Simulation summary

## Ti3Ni4Ge2Si2 in No. 71
r2SCAN results
real part of the dielectric function at 633 nm: 3.6
ε″(633 nm): 27

## CrGa in No. 166
r2SCAN results
⟨V_Bader⟩(Cr): 12.7 Å³
⟨V_Bader⟩(Ga): 17.1 Å³

## Mg3Ag3AuZn2 in No. 189
r2SCAN results
real part of the dielectric function at 633 nm: -18
ε″(633 nm): 13

## Sc3Pd4In2 in No. 164
r2SCAN results
free-carrier plasma frequency: 3.12 eV
square root of the mean-square Fermi velocity: 3.28 ×10⁵ m/s
ρλ: 17.9 ×10⁻¹⁶ Ω m²
ħω_p,min: 2.44 eV
maximum plasma energy ħω_p: 3.40 eV
electrical resistivity times electron mean free path (ρ·λ) for transport along the best axis: 15.5 ×10⁻¹⁶ Ω m²

## Eu5(BO3)3F in Pnma
HSE06 results
calculated direct band gap: 2.25 eV

## Lu3O4Br in No. 63
r2SCAN+SOC results
r2SCAN-calculated gap including spin-orbit effects: 4.66 eV

## RbPbNbS4 in P21/m
r2SCAN+rVV10 results
electric field gradient (EFG) V_zz at niobium nuclei: -3.49 ×10²¹ V/m²
quadrupole asymmetry parameter for niobium: 0.50
Nb quadrupolar coupling magnitude: 27.0 MHz
highest ν_NQR(Nb): 4.40 MHz

## Y2Ni2Ge in No. 15
r2SCAN results
electron occupation of the 4p subshell per germanium atom: 3.2
E_F-referenced center of mass of the occupied Ge 4p partial DOS: -3.18 eV

## CsKNp2O7 in No. 123
r2SCAN results
magnitude of the Np spin magnetic moment with spin-orbit coupling: 0.90 Bohr magnetons

## Al(SeO4)F in No. 15
r2SCAN results
electron occupation of the 2p subshell per fluorine atom: 5.7
centre of gravity of the occupied F 2p states with respect to the top of the valence band: -3.76 eV

## SmEuCuS3 in No. 62
r2SCAN results
compression modulus: 59 GPa

## Ba2AuZn in No. 123
r2SCAN results
orbital-resolved DOS at E_F for Ba 5d (eV⁻¹ per Ba atom): 1.34
orbital-resolved DOS at E_F for Au 5d (eV⁻¹ per Au atom): 0.074
orbital-resolved DOS at E_F for Zn 3d (eV⁻¹ per Zn atom): 0.009

## La2Au4InGe3 in No. 115
r2SCAN results
reflectance at 450 nm: 50 %
reflectance at 550 nm: 53 %
reflectance at 633 nm: 56 %
reflectance at 650 nm: 56 %

## Rb3CdPu2O9 in No. 8
r2SCAN results
electron density-of-states effective mass: 8.2 mₑ
effective density of states in the conduction band at room temperature: 5.9e+20 cm⁻³
separation between the lowest conduction band and the next one of the same spin: 0.06 eV
hole effective mass: 19 mₑ
m_dh*: 14 mₑ
effective density of states in the valence band at room temperature: 1.3e+21 cm⁻³

## Y2BiSb in No. 166, 121Sb Mössbauer spectrum
r2SCAN+rVV10 results
Sb isomer shift relative to InSb: 1.50 mm/s
Sb quadrupole coupling constant: 0.18 mm/s
electric field gradient (EFG) V_zz at antimony nuclei: -0.40 ×10²¹ V/m²
quadrupole asymmetry parameter for antimony: 0.00

## K2NaScBr6 in No. 14
r2SCAN+rVV10 results
heat of formation: -1.96 eV atom⁻¹